First-principles data

When Ga substituting for Sn in Ag3SnSe3 (R-3) (1 in 4) is calculated with r2SCAN+SOC (remark: doubtful: it includes the strain energy of another functional's geometry), the substitution energy is 0.00 eV.
When Ta2V2CrRh (No. 6) is calculated with OFR2 (remark: doubtful: it includes the strain energy of another functional's geometry), the energy of mixing from V4CrRh and Ta4CrRh in the Cmmm structure is 29.65 meV/atom.
When YLuN2 (No. 164) is calculated with DFT-PBEsol, the elastic constant C33 is 358.8 GPa, the elastic constant C44 is 141.6 GPa and the Poisson's ratio (Hill average) is 0.189.
We ran DFT-r2SCAN on Pd8Cu (No. 139) and found that its density of states within about 0.2 eV of the Fermi level is 1.495 states/eV per atom.
When Cu_i^0 in Y2Cu3InGa4 (No. 115) (periodic cell with 30 atoms) is calculated with DFT-HSE06, the density of states within about 0.4 eV of the Fermi level is 0.274 states/eV per atom.
We ran mBEEF on Co2Ni (I41/amd) and found that its calculated band gap is 0.00 eV.
We ran DFT-r2SCAN on Fe_Ga (site 6 of 7) in ordered Ga0.875Al0.125P0.25As0.75 (No. 160) (1 of 21 replaced) and found that its substitution energy is 1.68 eV.
We ran vdW-DF-cx on the (0001) surface of VIr3 (P63/mmc) (8.6 Å film) and found that its calculated band gap is 0.00 eV.
When a (1 0 0) slab of Sc2Pd2Ag (No. 127) (3.7 Å thick film) is calculated with DFT-r2SCAN, the work function is 3.82 eV.
When MnIr3 (I4/mmm) is calculated with PBEsol+DMFT, the largest lasting moment of a d shell in the paramagnet is 2.541 μB and the largest instantaneous moment of a d shell is 3.049 μB.
We ran vdW-DF2 on V_Sc^0 in ScHf2Pt2 (No. 127) (30-atom simulation cell, with respect to the elemental phases) (remark: doubtful: it includes the strain energy of another functional's geometry) and found that its formation energy is 1.53 eV.
We ran DFT-PBEsol on a (1 0 0) slab of Ta3TiC4 (No. 139) (6.6 Å thick film) and found that its work function is 3.48 eV.
When TiRh8 (No. 139) is calculated with DFT-PBEsol, the elastic constant C33 is 408.0 GPa, the elastic constant C44 is 191.1 GPa, the Poisson's ratio (Hill average) is 0.270, the longitudinal speed of sound in a polycrystal is 6.357 km/s, the transverse speed of sound in a polycrystal is 3.567 km/s and the elastic Debye temperature is 494.8 K.
When Tl_Sn (site 3 of 3) in Sn3Ge4 (No. 2) (1 of 12 replaced) is calculated with DFT-PBEsol, the substitution energy is 0.70 eV.
When Ti5NbC2As2 (Amm2) is calculated with DFT-PBEsol, the volume is 13.5 Å³/atom.
We ran SevenNet-0 (machine-learned potential) on ordered CdSnAs0.5P1.5 (No. 42) and found that its volume is 26.9 Å³/atom.
When V_Pd^0 (next to 6 Pd and 6 Pt) in Pt2Pd5 (No. 12) (Pd-rich environment, 28 atoms per supercell) is calculated with DFT-r2SCAN, the formation energy is 1.12 eV.
When the (110) surface of ThPo2Br2 (C2/m) (11.8 Å film) is calculated with DFT-PBEsol, the surface energy is 0.23 J/m2.
When a (1 0 0) slab of ordered Ge0.4Si0.6 (No. 15) (8.7 Å film with H-terminated surfaces) is calculated with DFT (LDA) (remark: doubtful: it includes the strain energy of another functional's geometry), the surface energy relative to the bulk and H2 molecules is 0.127 J/m².
We ran r2SCAN+SOC on YRu2BP (No. 63) and found that its formation energy is -0.82 eV/atom.
When a (1 0 0) slab of NbFeGe (No. 62) (12.5 Å thick film) is calculated with vdW-DF (remark: doubtful: it includes the strain energy of another functional's geometry), the surface energy is 2.30 J/m2.
When In_Cu in SrCuO2 (No. 63) (1 of 8 replaced) is calculated with DFT-r2SCAN, the density of states within about 0.4 eV of the Fermi level is 0.222 states/eV per atom.
We ran PET-OMat-S (machine-learned potential) on Al substituting for Hg in Hg4ZnSeTe4 (I-4) (1 in 12) and found that its substitution energy is -0.73 eV.
When a (1 1 0) slab of Ba2SrMg (No. 99) (9.0 Å thick film) is calculated with DFT-r2SCAN, the surface energy is 0.37 J/m2.